Calculated properties

crystal; symmetry; system; functional; remark; result
scheelite-type HfGeO4; -; As-on-Ge substitution, x_As = 25%; DFT-HSE06; -; "lattice parameter a 4.886 Å; unit-cell edge length c 10.50 Å; ΔV_atom/V_atom 1.237 %"
ordered BaIn2.5Ga1.5; C222; Cd-on-In substitution (site 2 of 4), sublattice concentration 1/15; DFT-r2SCAN; -; ΔE_sub 0.06 eV
UMoC2 (100) surface; Pnma; 11.2 Å thick; DFT-HSE06; -; work function 3.81 eV
MgZnPt3Si; R3m; -; DFT-r2SCAN; -; "density of states N(E) averaged over approximately EF ± 0.4 eV 0.236 states/eV per atom; isotropic shear modulus μ (Hill approximation) 35.62 GPa; Hill Young's modulus EH 99.95 GPa; mixing energy relative to Mg2Pt3Si and Zn2Pt3Si in the R-3m structure -13.51 meV per atom; ν_VRH 0.403"
Sr3VN3; Cmcm; neutral Sr vacancy (site 1 of 2), relative to the pure elements, supercell of 28 atoms; GAM; doubtful: it includes the strain energy of another functional's geometry; formation energy 0.95 eV
LaPSe; Pnma; (110) surface, 10.3 Å film; DFT (LDA); -; ionization energy 4.04 eV
TiPbO4; I41md; neutral Ti vacancy, 24-atom cell; r²SCAN+rVV10; -; "computed max. energy gap near EF 0.797 eV; computed highest occupied to lowest unoccupied eigenvalue gap 0.068 eV"
CuGa2AsSe2; Cmc2_1; -; DFT-PBEsol; -; computed direct band gap 0.261 eV
ordered VW0.5Mo0.5S4; P-6m2; neutral Li at an interstitial site, relative to the pure elements, supercell of 36 atoms; SevenNet-0 (machine-learned potential); doubtful: it includes the strain energy of another functional's geometry; formation energy -1.74 eV
ZnGeSbAs; I2_12_12_1; -; DFT-HSE06; -; mixing energy relative to ZnGeAs2 and ZnGeSb2 in the I-42d structure 31.50 meV per atom
ordered Cd0.8Zn0.2Se0.4Te0.6 (010) surface; Imm2; 8.8 Å thick; optB88-vdW; doubtful: it includes the strain energy of another functional's geometry; surface energy 0.39 J m⁻²
NiPd3Cu2Sn2; Pmmm; -; DFT-HSE06; -; V/N 14.9 A^3/atom
MgScNi; P-62m; -; MACE-MPA-0 (machine-learned potential); -; V/N 17.9 A^3/atom
CuAgP2Se2; Pmc2_1; -; DFT-HSE06; doubtful: it includes the strain energy of another functional's geometry; formation energy -0.14 eV per atom
Cu10In5B5As2S18; P1; middle pair; OFR2; -; "computed max. energy gap near EF 0.909 eV; computed highest occupied to lowest unoccupied eigenvalue gap 0.000 eV"
Rh2S3; Pbcn; O substituting for S (site 1 of 2), 1 in 24; r²SCAN+rVV10; -; ΔE_sub 0.27 eV
PtZn3 (100) surface; Pmmn; 6.5 Å thick; DFT-HSE06; doubtful: it includes the strain energy of another functional's geometry; surface energy 1.03 J m⁻²
CuAuSn (110) surface; F-43m; 10.7 Å thick; DFT-PBEsol; -; work function 4.65 eV
IrCu; P4/nmm; -; DFT-PBEsol; -; lowest optical phonon frequency at Γ (imaginary shown as negative) 120.5 cm^-1
Ni2CuSn4; R-3m; -; DFT (LDA); -; density of states N(E) averaged over approximately EF ± 0.2 eV 0.367 states/eV per atom
V3Mo2Cr4 (10-10) surface; P-3m1; 14.4 Å thick; N12; -; work function 3.64 eV
Ag2Cr2SiS6; C2/m; -; r²SCAN+rVV10; not the ground state; computed energy gap 0.97 eV
PdSe6Br2; P-1; S substituting for Br, 1 in 6; rVV10; doubtful: the moment doesn't fit the electron count, so bands are partly filled on this k-mesh; "net μ_spin per cell 0.556 μB; max. atomic spin moment ms 0.143 μB"
hexagonal-diamond Ge; P63/mmc; -; DFT (LDA); -; density of states N(E) averaged over approximately EF ± 0.4 eV 0.074 states/eV per atom